Simulation summary

A Ga atom (bonded to 4 O; 2.96 Å from the defect) at an O vacancy holding one H (charge +1; as H on metal; the missing O was bonded to 2 In and 1 Zn; nearest metals Zn at 1.9 Å, In at 2.1 Å, In at 2.3 Å, Ga at 3.2 Å and Ga at 3.3 Å) in amorphous InGaZnO4 (cooled at 270 K/ps) was studied in r2SCAN meta-GGA (remark: not checked against measurements; a learned potential made the glass; without the cell's charged background, about 0.2 eV higher per unit of positive charge; with the core hole its sign may differ), where its Ga 1s binding energy shift in the initial-state approximation, relative to the Ga mean in the pristine film equals 0.08 eV and its ΔEB(Ga 1s, initial state) with respect to the same site in the defect-free cell equals 0.09 eV.